{"formula": "Au5 Pt1", "sg": "#189", "case": "uniaxially strained by -1% along [1-100]", "xc": "EAM (force field)", "energy relative to the unstrained cell [meV/atom]": 0.502, "uniaxial stress, positive in tension [GPa]": -0.313}
{"formula": "Se1 Sn1 Te2 Zn2", "sg": "#156", "xc": "PET-OMat-S (machine-learned potential)", "volume [Å³ per atom]": 32}
{"formula": "CoNiAgAl3", "sg": "I4/mmm", "case": "I4/mmm order with 100% unlike pairs", "xc": "PET-OMat-S (machine-learned potential)", "volume [Å³ per atom]": 13}
{"formula": "Ag2 Cr1 F1 Se2", "sg": "#59", "case": "moments aligned ferromagnetically", "xc": "mBEEF", "remark": "doubtful: it includes the strain energy of another functional's geometry", "formation energy [eV per atom]": -0.7}
{"formula": "S5 Se1 Ti1 Zr2", "sg": "#8", "case": "(001) biaxial strain, ε∥ = -2.25%, ε⊥ = 0", "xc": "r2SCAN+D3(BJ)", "median energy of the optical transitions [eV]": 3.027, "energy relative to the unstrained cell [meV/atom]": 8.289, "mean in-plane stress, positive in tension [GPa]": -2.668}
{"formula": "Ir1 Li1 Nb1 Tl1", "sg": "#216", "xc": "MVS", "theoretical smallest direct gap [eV]": 1.204}
{"formula": "C1 Ge1 O4", "sg": "#82", "xc": "PBEsol", "remark": "doubtful: two programs disagree under PBEsol", "refractive index at 193 nm": 1.892, "extinction coefficient at 193 nm": 0.866}
{"formula": "Mg2 S1 Se3 Zn2", "sg": "#113", "xc": "PBEsol", "volume [Å³ per atom]": 23}
{"formula": "Al7 Co1 Cu4", "sg": "#35", "case": "pressure: 16 GPa", "xc": "LDA", "density of states within about 0.4 eV of the Fermi level [states/eV per atom]": 0.372}
{"formula": "cobalt(II) telluride", "sg": "#87", "xc": "HSE06", "theoretical band gap [eV]": 0.0}
{"formula": "Ga1 Ni1 Pd1 Rh1", "sg": "#216", "xc": "revTPSS", "density of states within about 0.2 eV of the Fermi level [states/eV per atom]": 1.008, "mean Fermi velocity [10⁵ m/s]": 1.883, "spin polarisation near the Fermi level [%]": -74.06, "largest spin moment on one atom [μB]": 0.694}
{"formula": "Ge1 Mn2 W1", "sg": "#123", "xc": "r2SCAN-L", "density of states within about 0.2 eV of the Fermi level [states/eV per atom]": 0.375, "mean Fermi velocity [10⁵ m/s]": 3.734}
{"formula": "C2 Cd1 Fe1 O6", "sg": "#148", "case": "moments aligned ferromagnetically", "xc": "WC", "magnetic moment [μB per atom]": 0.4}
{"formula": "Hg4 Se2 Sn1 Te3", "sg": "#44", "xc": "PET-OMAD-S (machine-learned potential)", "remark": "without LO-TO splitting", "highest zone-center phonon [cm⁻¹]": 143}
{"formula": "Al2 P1 Sb1", "sg": "#43", "case": "ordered I-42d structure", "xc": "PBEsol", "volume [Å³ per atom]": 24}
{"formula": "Co5 Cu1", "sg": "#10", "xc": "MEAM (force field)", "remark": "without LO-TO splitting", "highest zone-center phonon [cm⁻¹]": 255}